Calculated properties

r2SCAN run on interfacial Bi in the Mo(110)/Al₂O₃(0001) coincidence interface (alpha polymorph of Al₂O₃, Al-terminated), one solute atom per 0.77 nm², with Al₂O₃ strained 2.4% and -3.9% to fit a 11:4 surface-cell match at 7.1° rotation (remark: not checked against measurements; an idealized interface, with no sites tried inside the Al2O3; the cell's two interfaces act on each other across the thin layer) finished: min E_seg vs. substitutional solute in bulk Mo (E_seg < 0: segregation favored) = -2.10 eV
r2SCAN run on Sc segregated to the coincidence interface between Mo(110) and TiN(001), solute substitution for Mo at a distance of 3.2 Å from the interface plane, one solute per 0.84 nm², 12:10 surface-cell coincidence, 26.2° rotation, strain on TiN -1.9% and -4.1% (remark: not checked against measurements; an idealized interface, with no sites tried inside the TiN) finished: impurity segregation energy with respect to the substitutional position in bulk Mo (negative = attractive) = -0.44 eV
r2SCAN run on Zr at the Σ11 (113)[11̄0] STGB in bcc Mo, substitutional at the most open Mo site, one solute per 0.99 nm² (remark: this method missed its lab check) finished: impurity segregation energy with respect to the substitutional position in bulk Mo (negative = attractive) = -1.62 eV
PBEsol run on Sb at the coincidence interface of Mo(110) with Ru(0001), one solute atom per 1.05 nm², matched at 15:16 surface cells, rotated by 24.7°, Ru strained by 3% and 0.9% (remark: not checked against measurements; an idealized interface, with no sites tried inside the Ru) finished: min E_seg vs. substitutional solute in bulk Mo (E_seg < 0: segregation favored) = -0.56 eV
PBEsol run on P at the coincidence interface of Mo(110) with N-terminated wurtzite AlN(000-1), one solute atom per 0.84 nm², matched at 6:5 surface cells, rotated by 19.5°, AlN strained by 1.4% and -0.6% (remark: not checked against measurements; an idealized interface, with no sites tried inside the AlN) finished: min E_seg vs. substitutional solute in bulk Mo (E_seg < 0: segregation favored) = -1.35 eV